{"compound": "rhombohedral VTi3C3N", "space_group": "R3m, No. 160", "system": "(11-20)-oriented surface, film 6.0 angstroms in thickness", "method": "HISS", "density of states within about 0.2 eV of the Fermi level [states/eV per atom]": 0.323}
{"compound": "monoclinic Sc3SiSe2", "space_group": "C2/c, No. 15", "system": "(010)-oriented surface, film 17.2 angstroms in thickness", "method": "HSE06", "density of states within about 0.2 eV of the Fermi level [states/eV per atom]": 0.313}
{"compound": "BiSb2Te4", "space_group": "R-3m", "system": "sheet, 2 layers", "method": "BEEF-vdW", "density of states within about 0.2 eV of the Fermi level [states/eV per atom]": 0.452}
{"compound": "Y5N", "space_group": "R-3m", "method": "HSEsol", "density of states within about 0.2 eV of the Fermi level [states/eV per atom]": 0.821}
{"compound": "La5CS4", "system": "(110) film, about 13 Å thick ({210} on the underlying cubic axes), with Gd for the outermost La", "method": "r²SCAN", "density of states within about 0.2 eV of the Fermi level [states/eV per atom]": 0.432, "spin polarisation near the Fermi level [%]": 8.75, "largest spin moment on one atom [μB]": 6.904}
{"compound": "monoclinic NbIr", "space_group": "P2_1/m, No. 11", "system": "(001)-oriented surface, film 19.5 angstroms in thickness", "method": "GGA-PBEsol", "density of states within about 0.2 eV of the Fermi level [states/eV per atom]": 0.750}
{"compound": "Nb8Mo", "system": "thin film exposing the (110) face, thickness ≈ 14 Å, Ta substituted for the outermost Nb", "method": "GGA-PBEsol", "density of states within about 0.2 eV of the Fermi level [states/eV per atom]": 1.340}
{"compound": "La3Pt2NiSn3", "system": "thin film exposing the (10-10) face, thickness ≈ 13 Å, indices referred to the ordered cell", "method": "rVV10", "density of states within about 0.2 eV of the Fermi level [states/eV per atom]": 0.530}
{"compound": "Sr6Pt2Au", "space_group": "P-31m", "system": "(10-11) surface, 9.5 Å film", "method": "r²SCAN", "density of states within about 0.2 eV of the Fermi level [states/eV per atom]": 0.544}
{"compound": "cubic WRu12", "space_group": "Im-3, No. 204", "system": "(001)-oriented surface, film 7.1 angstroms in thickness", "method": "r²SCAN", "density of states within about 0.2 eV of the Fermi level [states/eV per atom]": 1.181}
{"compound": "orthorhombic Ag4CuIn", "space_group": "Amm2, No. 38", "system": "(010)-oriented surface, film 4.4 angstroms in thickness", "method": "GGA-PBEsol", "density of states within about 0.2 eV of the Fermi level [states/eV per atom]": 0.441}
{"compound": "tetragonal Mg4Pt5Cu", "space_group": "P4/mmm, No. 123", "system": "(101)-oriented surface, film 11.6 angstroms in thickness", "method": "optB88-vdW", "remark": "doubtful", "density of states within about 0.2 eV of the Fermi level [states/eV per atom]": 0.355}
{"compound": "CaAu2GaAl", "space_group": "P4/nmm", "system": "(100) surface, 6.5 Å film", "method": "rev-vdW-DF2", "remark": "doubtful", "density of states within about 0.2 eV of the Fermi level [states/eV per atom]": 0.469}
{"compound": "TiTa2", "space_group": "I4/mmm", "method": "vdW-DF-C09", "density of states within about 0.2 eV of the Fermi level [states/eV per atom]": 1.819, "mean Fermi velocity [10⁵ m/s]": 3.401}
{"compound": "hexagonal La3CoGa3Sn2", "space_group": "P-62m, No. 189", "system": "(10-10)-oriented surface, film 19.2 angstroms in thickness", "method": "GAM", "density of states within about 0.2 eV of the Fermi level [states/eV per atom]": 0.708}
{"compound": "trigonal Zr2TaSiC4", "space_group": "P3m1, No. 156", "method": "r2SCAN+rVV10", "density of states within about 0.2 eV of the Fermi level [states/eV per atom]": 0.378}
{"compound": "orthorhombic Ta3MoSi2", "space_group": "Fmm2, No. 42", "method": "GGA-PBEsol", "density of states within about 0.2 eV of the Fermi level [states/eV per atom]": 0.789, "shear modulus (Hill average) [GPa]": 113.3, "Young's modulus (Hill average) [GPa]": 292.4, "Poisson's ratio (Hill average)": 0.291, "longitudinal speed of sound in a polycrystal [km/s]": 5.548, "transverse speed of sound in a polycrystal [km/s]": 3.015}
{"compound": "monoclinic Au6In3Sb2", "space_group": "P2_1/c, No. 14", "system": "(001)-oriented surface, film 9.8 angstroms in thickness", "method": "rev-vdW-DF2", "remark": "doubtful: the cells may differ in a second way, such as a distortion that only some of them made, so their differences needn't come from the stated change", "density of states within about 0.2 eV of the Fermi level [states/eV per atom]": 0.377}
{"compound": "monoclinic Hf2CoAu", "space_group": "P2_1/m, No. 11", "system": "(010)-oriented surface, film 4.2 angstroms in thickness", "method": "HSE06", "density of states within about 0.2 eV of the Fermi level [states/eV per atom]": 0.730}
{"compound": "tetragonal Sc5Ru4Pt", "space_group": "P4/mmm, No. 123", "method": "HSEsol", "density of states within about 0.2 eV of the Fermi level [states/eV per atom]": 0.379}
{"compound": "rhombohedral ordered InP0.25As0.75", "space_group": "R-3m, No. 166", "system": "(11-20)-oriented surface, film 5.9 angstroms in thickness", "method": "HSE06", "density of states within about 0.2 eV of the Fermi level [states/eV per atom]": 0.526}
{"compound": "orthorhombic WRhPt", "space_group": "Imm2, No. 44", "system": "(100)-oriented surface, film 4.1 angstroms in thickness", "method": "LDA", "density of states within about 0.2 eV of the Fermi level [states/eV per atom]": 1.034}
{"compound": "Ru4Ir4Co", "system": "(100) film, about 8 Å thick (on the ordered crystal's own axes), with Pt for the outermost Ir", "method": "HSE06", "density of states within about 0.2 eV of the Fermi level [states/eV per atom]": 0.598, "spin polarisation near the Fermi level [%]": -1.69, "largest spin moment on one atom [μB]": 2.363}
{"compound": "tetragonal Ti4N3", "space_group": "I4/mmm, No. 139", "system": "(100)-oriented surface, film 6.3 angstroms in thickness", "method": "r2SCAN+D3(BJ)", "density of states within about 0.2 eV of the Fermi level [states/eV per atom]": 0.573}
{"compound": "YZn2Ga", "system": "thin film exposing the (10-10) face, ca. 7 Å thick, in the ordered crystal's own setting, outermost Y sites occupied by La", "method": "r²SCAN", "density of states within about 0.2 eV of the Fermi level [states/eV per atom]": 0.507}
{"compound": "orthorhombic NbNiTe5", "space_group": "Cmcm, No. 63", "system": "freestanding sheet, 1 monolayer", "method": "rVV10", "density of states within about 0.2 eV of the Fermi level [states/eV per atom]": 0.342}
{"compound": "PbTe2", "space_group": "I4/mcm", "method": "r²SCAN", "density of states within about 0.2 eV of the Fermi level [states/eV per atom]": 0.061}
{"compound": "tetragonal Sc3Pt2In", "space_group": "P4/mmm, No. 123", "system": "(101)-oriented surface, film 12.6 angstroms in thickness", "method": "r2SCAN+SOC", "density of states within about 0.2 eV of the Fermi level [states/eV per atom]": 0.547}
{"compound": "tetragonal Ag4Al5", "space_group": "I4/mmm, No. 139", "system": "(100)-oriented surface, film 4.3 angstroms in thickness", "method": "r²SCAN", "remark": "doubtful", "density of states within about 0.2 eV of the Fermi level [states/eV per atom]": 0.222}
{"compound": "orthorhombic Ag3CuIn", "space_group": "Pnma, No. 62", "system": "(100)-oriented surface, film 3.5 angstroms in thickness", "method": "LDA", "density of states within about 0.2 eV of the Fermi level [states/eV per atom]": 0.468}
{"compound": "rhombohedral Fe3AlGe", "space_group": "R-3m, No. 166", "system": "(10-11)-oriented surface, film 12.6 angstroms in thickness", "method": "GGA-PBEsol", "density of states within about 0.2 eV of the Fermi level [states/eV per atom]": 0.645, "spin polarisation near the Fermi level [%]": -30.18, "largest spin moment on one atom [μB]": 2.077}
{"compound": "Mg5PdAg4", "system": "thin film exposing the (101) face, approx. thickness: 13 Å, orientation: {510} (parent cubic basis), substitution: Li for outermost Ag", "method": "HSE06", "density of states within about 0.2 eV of the Fermi level [states/eV per atom]": 0.276}